First-principles data

Calculations on H interstitial near the Ge(001) interface with HfO2 (depth 7.0 Å in Ge at interface 1 (top (001) Ge face against HfO2), bonded to 2 Ge in charge state +1 and to 1 Ge in charge state -1) with HSE06 hybrid DFT (remark: one site in one model; a metastable level; this method missed its lab check; includes rebonding) yield a vertical trap level E_T − E_V(Ge) for charge -1 → 0 of -0.19 eV, a Franck-Condon shift in the final state of the -1 → 0 charge transition of 0.36 eV and a mass-weighted atomic displacement on charge capture or emission, ΔQ (0/-1) of 9.0 amu^½ Å. Calculations on near-interface O vacancy in SiO2/Ge(001) (0.4 Å on the Ge side of interface 2, site bonded to 2 Ge atoms) with HSE06 hybrid DFT (remark: one site in one model; a metastable level; this method missed its lab check) yield a vertical trap level E_T − E_V(Ge) for charge -1 → -2 of 0.86 eV, a Franck-Condon shift in the final state of the -1 → -2 charge transition of 0.39 eV, a vertical trap level E_T − E_V(Ge) for charge -2 → -1 of 0.14 eV, a Franck-Condon shift in the final state of the -2 → -1 charge transition of 0.32 eV and a mass-weighted atomic displacement on charge capture or emission, ΔQ (-1/-2) of 4.5 amu^½ Å. With HSE06 hybrid DFT, we obtain for near-interface O vacancy in GeO2/Ge(001) (4.8 Å from interface 1 in a-GeO2, coordinated by 2 Ge) (remark: one site in one model; one charge is only metastable; this method missed its lab check; includes rebonding) a vertical trap level E_T − E_V(Ge) for charge +1 → 0 of 0.87 eV, a Franck-Condon shift in the final state of the +1 → 0 charge transition of 1.28 eV and a mass-weighted atomic displacement on charge capture or emission, ΔQ (+1/0) of 21.0 amu^½ Å.